Computed values

Formula; Space group; Case; Functional; Remark; Result
an extra Sn atom in amorphous Si2N2O; -; charge 0, mean over cells' lowest sites; r2SCAN+rVV10 on r2SCAN geometries; "not checked against measurements; a learned potential made the glass; the guest binds to a flaw of the glass in some cells"; "solution energy (against bulk Sn) 1.24 eV; solution energy (against a free Sn atom) -2.15 eV"
ruthenium dioxide; P42/mnm, #136; F(i), preferred site, F chemical potential from F2(g); RPBE on rescaled r2SCAN geometries; "not checked against measurements; run without spin, though r2SCAN would give the crystal moments"; "solution energy (without zero-point energy) 2.24 eV; solution energy (with zero-point energy from r2SCAN) 2.29 eV"